Within r²SCAN, rhombohedral GeNTi2 [R-3m, rhombohedral] is found to have a heat of formation of -1.2 eV atom⁻¹. rhombohedral STeTi [R-3m, rhombohedral] was studied in rev-vdW-DF2, where its heat of formation equals -1.1 eV atom⁻¹. Within MACE-MPA-0 (machine-learned potential), trigonal GeO6Si2Zn [P3m1, trigonal] is found to have a heat of formation of -1.7 eV atom⁻¹. Within GGA-PBEsol, cubic LaN2 [Fm-3m, cubic] is found to have a heat of formation of 0.4 eV atom⁻¹. monoclinic Hg2Se6SnZn3 [C2, monoclinic] was studied in r²SCAN, where its heat of formation equals -0.4 eV atom⁻¹. Within HSE, tetragonal Ir8Ni [I4/mmm, tetragonal] is found to have a heat of formation of 0.1 eV atom⁻¹. Within vdW-DF2, kesterite Cu2HgSe4Sn (remark: doubtful: it includes the strain energy of another functional's geometry) is found to have a heat of formation of -0.1 eV atom⁻¹. In the lab, Cr2N (P-31m) shows a formation enthalpy of -125.52 kJ/mol (single crystal, 298.15 K, adopted from combustion calorimetry and nitrogen equilibrium pressures). tetragonal dichromium nitride [I41/amd, tetragonal] was studied in PET-OMat-S (machine-learned potential), where its heat of formation equals -0.3 eV atom⁻¹. Within TPSS, tetragonal BiFeO4 [I41md, tetragonal] (remark: doubtful: it includes the strain energy of another functional's geometry) is found to have a heat of formation of -1.0 eV atom⁻¹. Within AM05, GaNbO4 [P1] (remark: doubtful: it includes the strain energy of another functional's geometry) is found to have a heat of formation of -2.4 eV atom⁻¹. Within PET-MAD-S 1.6 (machine-learned potential), tetragonal Ca2GeSiSr2 [P-4m2, tetragonal] is found to have a heat of formation of -0.6 eV atom⁻¹. tetragonal Bi2MgO6 [P-421m, tetragonal] was studied in r²SCAN, where its heat of formation equals -1.3 eV atom⁻¹. Within DFT-LDA, Hf2Ti2SSe7 [P3m1] (remark: doubtful: it includes the strain energy of another functional's geometry) is found to have a heat of formation of -1.3 eV atom⁻¹. Within GAM, Y4GeBiSe2 [Imma] (Imma order with 46% unlike pairs) (remark: doubtful: it includes the strain energy of another functional's geometry) is found to have a heat of formation of -0.8 eV atom⁻¹. tetragonal NiPt3 [P4/mmm, tetragonal] was studied in MS-B86bl, where its heat of formation equals -0.1 eV atom⁻¹. Within HSE, cubic AuFe4Mo [F-43m, cubic] (remark: doubtful: it includes the strain energy of another functional's geometry) is found to have a heat of formation of 0.3 eV atom⁻¹.